Sr4OSe3 [P4/mmm] was studied in PBEsol, where its electron band mass equals 0.42 m0.